PBEsol run on Al2Ca3Te6 (space group R3), (0001) biaxial strain, ε = -2% finished: energy relative to the unstrained cell = 4.838 meV/atom, mean in-plane stress, positive in tension = -1.107 GPa
r²SCAN run on HfO4Si (space group I41/amd), ε_[001] = +1%, uniaxial finished: energy relative to the unstrained cell = 1.328 meV/atom, uniaxial stress, positive in tension = 3.916 GPa
SevenNet-0 (machine-learned potential) run on AsGaIn3P3 (space group Amm2), (001) biaxial strain, ε = +2% finished: energy relative to the unstrained cell = 5.320 meV/atom, mean in-plane stress, positive in tension = 1.629 GPa
r2SCAN+D4 run on Lu3CuO6 (space group P-1), +3% uniaxial strain along [100] finished: energy relative to the unstrained cell = 5.726 meV/atom, uniaxial stress, positive in tension = 4.949 GPa
r2SCAN+D3(BJ) run on 3R delafossite CuO2Y, ε_[11-20] = +1%, uniaxial finished: energy relative to the unstrained cell = 0.718 meV/atom, uniaxial stress, positive in tension = 1.513 GPa
r²SCAN run on Mg3O4Zn (space group C2/m), +1.6% equibiaxial strain in (010), other strain components zero finished: energy relative to the unstrained cell = 6.012 meV/atom, mean in-plane stress, positive in tension = 6.476 GPa
r²SCAN run on Al2GaN4Sc (space group P-42m), (001) biaxial strain, ε = +1% finished: energy relative to the unstrained cell = 1.524 meV/atom, mean in-plane stress, positive in tension = 2.141 GPa
PBEsol run on Ba3MoO6 (space group C2/m), +1.5% biaxial strain in the (001) plane finished: energy relative to the unstrained cell = 2.343 meV/atom, mean in-plane stress, positive in tension = 1.507 GPa